Simulation summary

Within DFT-PBEsol, MnNb$_2$O$_7$ in C2/c is found to have a magnetic moment per atom of 0.0 μ_B/atom.

Within DFT-r2SCAN, Ba$_2$Pd$_3$Si$_5$ in Ibam is found to have a magnetic moment per atom of 0.0 μ_B/atom.

SrAgSb in P6$_3$/mmc was studied in DFT-r2SCAN, where its magnetic moment per atom equals 0.0 μ_B/atom.

Ta4CoOs3 in Im-3m was studied in DFT-r2SCAN, where its magnetic moment per atom equals 0.0 μ_B/atom.

LaFeSb$_2$ in P4/nmm was studied in DFT-PBE, where its magnetic moment per atom equals 0.0 μ_B/atom.

Rb$_4$C$_{12}$(CN$_2$) in P2/m was studied in r2SCAN+rVV10, where its magnetic moment per atom equals 0.0 μ_B/atom.

Within DFT-r2SCAN, CeNH in F-43m is found to have a magnetic moment per atom of 0.0 μ_B/atom.

LiTlF$_4$ in I4$_1$/a was studied in optB86b-vdW, where its magnetic moment per atom equals 0.0 μ_B/atom.

Within DFT-r2SCAN, RbMgAlF$_6$ in Imma is found to have a magnetic moment per atom of 0.0 μ_B/atom.

NaCaBN$_2$ in Cmcm was studied in DFT-r2SCAN, where its magnetic moment per atom equals 0.0 μ_B/atom.

Within DFT-PBE, La2Mg in I4/mmm is found to have a magnetic moment per atom of 0.1 μ_B/atom.

CeNi$_2$Sn$_2$ in P4/nmm was studied in DFT-r2SCAN, where its magnetic moment per atom equals 0.0 μ_B/atom.

Within r2SCAN+rVV10, Rb$_2$SnI$_4$ in Cmce is found to have a magnetic moment per atom of 0.0 μ_B/atom.

Au$_3$TlIn$_8$ in Pm$\bar{3}$m was studied in DFT-r2SCAN, where its magnetic moment per atom equals 0.0 μ_B/atom.

HgI2 in Pa-3 was studied in vdW-DF3-opt2, where its magnetic moment per atom equals 0.0 μ_B/atom.

CoCrHTeO$_6$ in Pc was studied in r2SCAN+U, where its magnetic moment per atom equals 0.0 μ_B/atom.

Within r2SCAN+U, SrCoF$_6$ in R$\bar{3}$m is found to have a magnetic moment per atom of 0.0 μ_B/atom.

rock-salt AgF in Fm-3m was studied in DFT-r2SCAN, where its magnetic moment per atom equals 0.0 μ_B/atom.

K2SeBr6 in Fm-3m was studied in DFT-r2SCAN, where its magnetic moment per atom equals 0.0 μ_B/atom.

BaSrBiSbO$_6$ in F$\bar{4}$3m was studied in DFT-r2SCAN, where its magnetic moment per atom equals 0.0 μ_B/atom.

Within DFT-r2SCAN, IrBeAl in Fdd2 is found to have a magnetic moment per atom of 0.0 μ_B/atom.

Within r2SCAN+rVV10, CsRbCl in R3m is found to have a magnetic moment per atom of 0.0 μ_B/atom.

SrBi$_2$O$_6$ in P$\bar{3}$1m was studied in DFT-r2SCAN, where its magnetic moment per atom equals 0.0 μ_B/atom.

ScV$_6$Ge$_4$Si$_2$ in P6/mmm was studied in DFT-r2SCAN, where its magnetic moment per atom equals 0.0 μ_B/atom.

In$_2$Se$_2$S in I4$_1$/amd was studied in r2SCAN+rVV10, where its magnetic moment per atom equals 0.0 μ_B/atom.

Within r2SCAN+U, V$_3$Mo$_2$O$_{13}$ in C2/m is found to have a magnetic moment per atom of 0.0 μ_B/atom.

Within DFT-PBE, FeNiAl2 in Fm-3m is found to have a magnetic moment per atom of 0.0 μ_B/atom.

Within DFT-r2SCAN, V2OSe2 in I4/mmm is found to have a magnetic moment per atom of 0.0 μ_B/atom.

Within DFT-r2SCAN, Sc$_3$CoNi$_2$Sb$_3$ in Imm2 is found to have a magnetic moment per atom of 0.0 μ_B/atom.

CsRbO in R3m was studied in r2SCAN+rVV10, where its magnetic moment per atom equals 0.0 μ_B/atom.

ThOBr in P4/nmm was studied in r2SCAN+rVV10, where its magnetic moment per atom equals 0.3 μ_B/atom.

Within r2SCAN+rVV10, Cs2Ag2HfTe4 in C222 is found to have a magnetic moment per atom of 0.0 μ_B/atom.